Simulation summary

## RuCd6 in Fm-3m
HSE06 hybrid DFT results
calculated electronic band gap: 0.00 eV